First-principles data

Crystal	Case	Theory	Result
non-polar orthorhombic (Pbcn) HfO2 with Al on 6.25% of the cation sites and Mo on 3.12% of the cation sites	stress-free, one quasi-random Hf29Al2MoO64 cell	r2SCAN+rVV10	mean Bader charge of Al 2.60 e; mean Bader charge of Hf 2.73 e; mean Bader charge of Mo 2.91 e; mean Bader charge of O -1.37 e
AlN, layered hexagonal, buckling suppressed by constraint, cation-site dopants Mg (16.7%) and Ti (16.7%)	in-plane lattice fixed to that of wurtzite (0001) at +3% biaxial strain, one Al32Mg8Ti8N48 special quasirandom structure	r2SCAN+rVV10	mean Bader charge of Al 2.52 e; mean Bader charge of Mg 1.70 e; mean Bader charge of Ti 2.05 e; mean Bader charge of N -2.31 e
rocksalt-structured Al0.67Sc0.33N with 8.33% of its cation sites taken by Ca and 8.33% by Ti	unstressed, disorder represented by a single Al24Sc16Ti4Ca4N48 quasirandom cell	r2SCAN+rVV10	mean Bader charge of Al 2.51 e; mean Bader charge of Sc 1.89 e; mean Bader charge of Ca 1.38 e; mean Bader charge of Ti 2.07 e; mean Bader charge of N -2.17 e
layered hexagonal (held flat) Al0.75Sc0.25N with Zr on 6.25% of the cation sites and compensating vacancies on 2.08% of the cation sites	clamped to the wurtzite phase's (0001) plane at 0% biaxial strain, one quasi-random Al32Sc12Zr3N48 cell	r2SCAN+rVV10	mean Bader charge of Al 2.52 e; mean Bader charge of Sc 1.86 e; mean Bader charge of Zr 2.30 e; mean Bader charge of N -2.29 e
non-polar orthorhombic (Pbcn) HfO2 with Al on 12.5% of the cation sites and Mo on 6.25% of the cation sites	stress-free, one quasi-random Hf26Al4Mo2O64 cell	r2SCAN+rVV10	mean Bader charge of Al 2.60 e; mean Bader charge of Hf 2.73 e; mean Bader charge of Mo 2.88 e; mean Bader charge of O -1.36 e
zinc blende AlN with C on 2.08% of the anion sites and O on 2.08% of the anion sites	stress-free, Al48CN46O cell	r2SCAN+rVV10	mean Bader charge of Al 2.49 e; mean Bader charge of N -2.49 e; mean Bader charge of C -3.07 e; mean Bader charge of O -1.80 e
nonpolar layered hexagonal Al0.67Sc0.33N with its layers held flat and hafnium substituting for 4.17% of the cations and carbon for 4.17% of the anions	unstressed, disorder represented by a single Al30Sc16Hf2C2N46 quasirandom cell	r2SCAN+rVV10	mean Bader charge of Al 2.50 e; mean Bader charge of Sc 1.88 e; mean Bader charge of Hf 2.28 e; mean Bader charge of N -2.27 e; mean Bader charge of C -2.71 e